Computed values

compound; symmetry; system; theory; remark; result
free-standing (110) slab of monoclinic (P21/c) Hf0.5Zr0.5O2 with 8 cation layers; -; Hf/Zr in alternate layers, double-sided adsorption, 1 HCl per side, cell area 38 Å²; r2SCAN+rVV10; "not checked against measurements; sensitive to the arrangement of H"; "change from the bulk in the spacing between cation layers 1 and 2 (counted from the face with the higher vacuum level) -9.4 %; change from the bulk in the spacing between cation layers 2 and 3 (counted from the face with the higher vacuum level) 3.9 %; change from the bulk in the spacing between cation layers 3 and 4 (counted from the face with the higher vacuum level) -2.4 %; change from the bulk in the spacing between cation layers 4 and 5 (counted from the face with the higher vacuum level) 1.5 %; change from the bulk in the spacing between cation layers 5 and 6 (counted from the face with the higher vacuum level) -2.1 %; change from the bulk in the spacing between cation layers 6 and 7 (counted from the face with the higher vacuum level) 3.2 %"
m-hafnium(IV) oxide; -; complex formed by a Ca atom occupying a Hf lattice site and a S atom occupying an O lattice site, charge -2, on the O site with 3 Hf at 2.04 to 2.14 Å, atom: S with 4 Hf at 2.37 to 3.13 Å, 8 O at 2.66 to 3.04 Å and 1 Ca at 2.70 Å, part of the defect; HSE06 ΔSCF on r2SCAN geometries; such values missed their lab check, which had only other elements; core-level S 2p binding-energy shift (relative to S on O's site at charge 0) -0.66 eV
B1 magnesium monoxide; -; C atom occupying an O lattice site, spin state with total moment 1 μB for defect charge +5 and 0 μB for defect charge +4; HSE06 hybrid DFT; "it has rearranged away from the named sites; one charge is never the lowest (negative U); an unsure charge correction"; "transition level above valence band (+5/+4) 0.04 eV; transition level below conduction band (+5/+4) 6.50 eV"
monoclinic zirconium(IV) oxide; -; complex formed by a Ga atom occupying a Zr lattice site and a Nb atom occupying a Zr lattice site, lowest-energy structure taken separately for each charge; DD-r2SCAN; "the supercell may bias an open shell's anisotropy; not checked against measurements"; "slope of the formation energy with tensile biaxial strain in the (001) plane (charge -1, Fermi level at the valence band top) 156 meV/%; slope of the formation energy with tensile strain under uniaxial stress along [100] (charge -1, Fermi level at the valence band top) -12 meV/%"
F_O in a-InGaZnO4; -; EF = EC, μ = ½E(F2) and ½E(O2), site with original d(O–Ga) = 1.82 Å, d(O–Zn) = 2.01 Å, d(O–In) = 2.11 Å; DD-PBE0; "a learned potential made the glass; not checked against measurements; one site in one model; includes a lasting rearrangement of the glass"; formation energy (charge +1) -0.33 eV
tetragonal (P42/nmc) Hf0.75Zr0.25O2 doped with 3.12 at.% Ti (cation basis); -; no applied stress, one SQS realization with cell contents Hf23Zr8TiO64; HSE06 hybrid DFT; not checked against measurements; calculated band gap (counting any defect levels) 5.35 eV
SiH2I2* dissociation to SiHI2* + H* on the (112) face of Si-terminated tetragonal MoSi2 carrying 1.8 C6H6 per nm²; -; A = 1.65 nm²; rev-vdW-DF2; "this method missed its lab check on clean surfaces' barriers; the clean surface was searched harder than the layer; the clean surface's cell may differ in width"; energy of the transition state less that on the clean surface, both relative to the gas 0.02 eV
CH3OH on Si-terminated HfSi(210) (b < c < a setting); -; -; detailed balance with unit sticking on rev-vdW-DF2; this method missed its lab check on binding energies; "log10 of the desorption rate constant in s⁻¹ (200 °C) 4.5; log10 of the desorption rate constant in s⁻¹ (300 °C) 6.4; log10 of the desorption rate constant in s⁻¹ (400 °C) 7.8"
clean InP(110) surface after uptake of 12.2 Br atoms/nm²; -; removal of one surface atom as InBr2(g), cell area 1.47 nm²; rev-vdW-DF2//r2SCAN+rVV10; "not checked against measurements; a rebuilt layer, which a real surface needn't reach; an upper bound"; removal energy (at the easiest site found, with any ligands taken from the surface) 2.63 eV
H-covered Ge(110) with one adatom bound to each topmost Ge; -; etch step (*Ge)(*GeH)2Ge• + BCl3(g) → (*Ge)(*GeH)2GeCl + BCl2(g) (the dangling bond taking Cl from BCl3), in-plane cell area of 1.36 nm²; r2SCAN+rVV10; -; "zero-point correction to the activation barrier (from the adsorbed state) -0.04 eV; zero-point correction to the transition-state energy (relative to the separated reactants) -0.03 eV; zero-point correction to the adsorption energy before reaction 0.01 eV; zero-point correction to the reaction energy (from the separated reactants to the separated products) -0.05 eV"
4H-carborundum; P6_3mc, #186; complex formed by an As atom occupying a Si lattice site and a P atom occupying a C lattice site, hk configuration, C(h) and Si(k) sites, total magnetic moment 1 μ_B for q = +1 and 0 μ_B for q = 0; HSE06 hybrid DFT; "one charge is never the lowest (negative U); the same atoms are lower as another defect"; "transition level above valence band (+1/0) 2.47 eV; transition level below conduction band (+1/0) 0.67 eV"
bare Nb(110); -; ordered monolayer of the thiol C12H26S (R-SH → RS* + ½ H2, R = dodecyl), 3.72 molecules per nm², 2 per cell; BEEF-vdW on rev-vdW-DF2 geometries; not checked against measurements; "reaction energy per molecule (from the uncoated surface and the gas, negative if favourable) -3.28 eV; work function of the uncoated surface 4.68 eV"
dissociation of adsorbed SiH3CH3 into SiH2CH3* and H* on Si-terminated NbSi2(10-12) bearing 3.9 N(CH3)2 per nm²; -; A = 1.53 nm²; harmonic transition-state theory on RPBE//rev-vdW-DF2; "the surface itself rearranges; the layer rearranges into a higher form than its reference, and a lower one may exist"; log10 of the backward rate constant in s⁻¹ (300 °C, per site at unit coverages) 6.2
second intermediate in the aqueous cleavage of the Si-N bond of Si(NH2)(OH)2-NH2 (a cluster model of silicon nitride) by HO2⁻ (keeping its O-O bond); -; "3 further explicit waters, etchant at 1 mol/L, associative path; at this point: adduct"; ωB97M-V/SMD//B3LYP-D4; -; "Si-N Wiberg bond order (bond to the leaving group) 0.37; intrinsic atomic orbital charge on the central Si 1.77 e; intrinsic atomic orbital charge on the leaving N -0.76 e"
AlN(0001), with OH on three in four of the top Al atoms and H2O on the rest; -; "Cl atom (bonded to B; accepting 2 H bonds from O; one of 3 alike) of intact adsorbed BCl3, coverage 1.00 per nm²"; r2SCAN ΔSCF on r2SCAN+rVV10 geometries; "its lab check passed, but had no case like this; the slab has an unscreened polarization field; the surface is metastable, as it has a lower form; the slab's own field lowers the top's lines by roughly 0.55 eV against the substrate's; a bond of the surface opens"; core-level Cl 2p3/2 binding energy (from the vacuum level of the adsorbate-free surface, calibrated to one measured line) 203.85 eV
rhombohedral perovskite lanthanum aluminium oxide; -; Li atom occupying a La lattice site; r2SCAN meta-GGA; -; "Bader charge of the Li atom (defect charge 0) 0.92 e; Bader charge of the Li atom (defect charge -2) 0.93 e"
Zn2SnO4 (P4122) with 25% Ce substitution for Sn (3.1×10²¹ cm⁻³); -; non-SOC calculation, ordered array of neutral impurities, host at its undoped r2SCAN lattice constants; HSE06 on r2SCAN geometries; not checked against measurements; "band velocity relative to the undoped band's (corrected for the array's band folding, conduction band, at the level that one electron per dopant would reach) 1.04; spectral weight kept by the unfolded band (conduction band, at the level that one electron per dopant would reach) 78 %; share of the band on Ce (conduction band, at the level that one electron per dopant would reach) 4.4 %; share of the band on the replaced atom before doping (conduction band, at the level that one electron per dopant would reach) 6.1 %"
beta-trisilicon tetranitride; P6_3/m, #176; complex formed by a Ge atom occupying a Si lattice site and a P atom occupying a Si lattice site, total magnetic moment 1 μB for q = 0 and 0 μB for q = -1, metastable configuration at q = -1; DD-r2SCAN; "one charge is never the lowest (negative U); such values missed their lab check"; emission width at 0 K (hole capture at charge -1) 0.68 eV
amorphous Ga-Zn oxide (Ga:Zn = 5:1); -; Ga atom (bonded to 4 O at 1.81 to 1.89 Å), defect-free, quenched sample 4; HSE06 on r2SCAN geometries; "such values missed their lab check; a learned potential made the glass"; quadrupole coupling C_Q of ⁷¹Ga -19.2 MHz
P21/c HfO2 with 6.25% of the cations replaced by Ag, charge-balanced by O vacancies at 4.69% site concentration; -; no applied stress, one SQS realization with cell contents Hf30Ag2O61; GGA-PBEsol; not checked against measurements; "shortest edge of the pseudocubic cell 5.105 Å; middle edge of the pseudocubic cell 5.170 Å; longest edge of the pseudocubic cell 5.291 Å"
Al7InN8; Cm, #8; interstitial Mn, atomically ordered alloy; r2SCAN meta-GGA; this charge state isn't settled; distance from the Mn atom to its nearest neighbour, N (charge +3) 1.90 Å
cubic aluminium arsenide; -; complex formed by a Te atom occupying an As lattice site and an Al monovacancy, lowest-energy structure taken separately for each charge; HSE06 hybrid DFT; not checked against measurements; "lowest principal value of the elastic dipole (positive if it expands the crystal) (charge -1, Fermi level at the valence band top) -3.6 eV; middle principal value of the elastic dipole (positive if it expands the crystal) (charge -1, Fermi level at the valence band top) 0.4 eV; highest principal value of the elastic dipole (positive if it expands the crystal) (charge -1, Fermi level at the valence band top) 1.9 eV"
titanium carbosilicide (Ti3SiC2); P6_3/mmc, #194; Rh_i diffusion; r2SCAN meta-GGA; -; "Bader charge of Rh (in the lowest state) -1.54 e; magnetic moment of Rh (in the lowest state) 0 μB; relaxation volume (in the lowest state) 12.6 Å³; shortest Rh-Si distance (in the lowest state) 2.28 Å; shortest Rh-Ti distance (in the lowest state) 2.49 Å"
amorphous HfO2 between TaN(001) electrodes with 4.8 more O per nm²; -; "Hf atom (bonded to 6 O at 1.98 to 2.60 Å; 2.7 Å from the defect's centre; 2.9 Å into the amorphous HfO2 from the electrode's outer plane) at an N vacancy (0.3 Å outside the electrode's outer plane) in a stack"; r2SCAN ΔSCF; "atoms' shifts narrowly missed their lab check; one small model of the interface; the stack has a lower, rebuilt form; includes a wider rearrangement of the stack; atoms move off their sites; a final state screened by an electron from the metal, up to 1 eV under the poorly screened one; the oxide's binding energies are probably too high"; difference of the Hf 4f binding energy from that of gaseous HfF4 (the solid's counted from the Fermi level, and the gas's from the vacuum level) -8.29 eV
Cu diffusion along the Σ7 (0001) twist grain boundary in hcp Ru; -; -; r2SCAN meta-GGA; this method missed its lab check; "activation energy including any defect formation (along [3-1-20]) 3.40 eV; activation energy including any defect formation (along [-15-40]) 3.40 eV; activation energy in the easiest direction minus the bulk's -1.34 eV; activation energy in the easiest direction minus the bulk's, plus the segregation energy -1.92 eV"
SiHCH2CHCH2 on a NiSi(010) surface terminated by both Ni and Si atoms (indexed with b < a < c); -; -; optB88-vdW//rev-vdW-DF2; the same calculation in rev-vdW-DF2 missed its lab check; formation energy (against CH4(g), SiH4(g) and H2(g)) 0.81 eV
cristobalite-like germanium(IV) selenide; I-42d, #122; Co atom occupying a Ge lattice site; r2SCAN+rVV10; -; "unpaired electrons (charge -2) 3; local moment on the Co atom (charge -2, in its PAW sphere) 2.32 μB"
clean rutile SnO2(110); -; ordered monolayer of the thiol C11H22S (R-SH → RS* + H*, R = undec-10-enyl, H* on a surface anion), Γ = 2.33 molecules nm⁻², 1/cell; r2SCAN+rVV10 on rev-vdW-DF2 geometries; "this kind of calculation missed its lab check; sensitive to the slab's thickness; such changes were mostly too negative"; change in work function on coating (the step in the vacuum level, with no band bending) -0.89 eV
the reaction HF* + O* → OH* + F* on Ir(100); -; -; rev-vdW-DF2; "this method missed its lab check; no saddle was found on the path; the top lies below the separated reactants or products"; energy of the proposed path's top above the separately adsorbed reactants -0.08 eV
zincblende gallium monophosphide; -; complex formed by an O atom occupying a P lattice site and a Ga monovacancy, charge -1, spin 1/2, about C1 symmetry, nucleus: Ga with 4 P at 2.33 to 2.38 Å, 2.33 Å from the atom with the most spin; DD-PBE0 on HSE06 geometries; the isotropic part lacks core polarization; "isotropic ⁶⁹Ga hyperfine coupling a -30.0 MHz; axial ⁶⁹Ga hyperfine coupling b (A∥ = a + 2b) 1.95 MHz"
α-cristobalite SiO2(101) with 4.9 single silanols per nm²; -; gain peak (mostly the bend of OH bonded to Hf and Si) in the infrared difference spectrum (after less before, reacting groups only, field normal to the surface, 20 cm-1 line width) of the step O-HfCl3* + HCOOH → O-HfCl2(O2CH)* + HCl (earlier: HfCl4 binds at O-H and loses Cl as HCl), 1.6 nm² cell; r2SCAN+rVV10; "not checked against measurements; the product may have lower forms"; infrared intensity gained (per cell, as that of one line of the same height) 110 km/mol
HCOOH* dissociation into HCO* and OH* on Rh(111) with 3.0 preadsorbed PF3 per nm²; -; A = 1.01 nm²; rev-vdW-DF2; "this method missed its lab check on clean surfaces' barriers; the barrier may be too high, as the path starts above the reactants' lowest state; the clean surface's value is doubtful"; energy of the transition state less that on the clean surface, both relative to the gas 0.01 eV